{"formula": "Cl-doped anatase TiO2 (I41/amd) with 3.12% of the O sites substituted (1.8×10²¹ cm⁻³)", "case": "neutral dopant superlattice, lattice fixed at the undoped r2SCAN value, C_s site, without SOC", "xc": "LAK on r²SCAN geometries", "remark": "not checked against measurements", "energy of the lowest VBM-derived level in the doped crystal relative to the undoped VBM [eV]": -0.143, "spectral weight of the lowest VBM-derived level [%]": 33, "shift of the second-lowest VBM sublevel (doped − undoped) [eV]": -0.034, "spectral weight of the second-lowest VBM-derived level [%]": 41}
{"formula": "3C-SiC (space group F-43m) doped with 3.0×10²¹ cm⁻³ Zn occupying 6.25% of the Si sites", "case": "periodic dopants in charge state q = 0, undoped lattice parameters from r2SCAN, w/o SOC", "xc": "TASK on r²SCAN geometries", "remark": "not checked against measurements; its carriers are neither clearly free nor bound; the valence band edge is ill-defined", "doping-induced energy shift of the lowest VBM sublevel, minority spin [eV]": -0.501, "minority-spin spectral weight carried by the lowest level arising from the splitting of the valence band maximum (VBM) [%]": 38, "ΔE on doping, 2nd-lowest split VBM level (minority spin) [eV]": 0.593, "spectral weight of the 2nd-lowest sublevel of the split VB edge for minority spin [%]": 55}
{"formula": "Si (Fd-3m) with Mn on 0.781% of the Si sites (3.9×10²⁰ cm⁻³)", "case": "periodic array of neutral dopants, at the undoped r2SCAN lattice, no spin-orbit coupling", "xc": "TASK on r²SCAN geometries", "remark": "not checked against measurements; its carriers are neither clearly free nor bound; the valence band edge is ill-defined", "ΔE_VBM (doped − undoped, lowest sublevel, maj. spin) [eV]": -0.184, "spectral weight of the lowest level of the split valence band edge (majority spin) [%]": 67, "doping-induced shift of the second-lowest level of the split valence band edge (majority spin) [eV]": 0.606, "host VBM character of the second-lowest VBM-derived majority-spin level [%]": 31}
{"formula": "MgZnO2 (Pmc21) with Sb on 3.12% of the Mg sites (6.6×10²⁰ cm⁻³)", "case": "ordered alloy, periodic array of neutral dopants, at the undoped r2SCAN lattice, no spin-orbit coupling", "xc": "LAK on r²SCAN geometries", "remark": "not checked against measurements", "energy of the lowest VBM-derived level in the doped crystal relative to the undoped VBM [eV]": -0.266, "spectral weight of the lowest VBM-derived level [%]": 12, "shift of the second-lowest VBM sublevel (doped − undoped) [eV]": 0.018, "spectral weight of the second-lowest VBM-derived level [%]": 52, "ΔE on doping of the third-lowest level into which the VB edge splits [eV]": 0.065, "share of spectral weight in the third-lowest sublevel of the split VBM [%]": 27}